DFT results

WC gives tetragonal InZrSc2 (P4/mmm, #123) a Θ_D (elastic) of 326.1 K.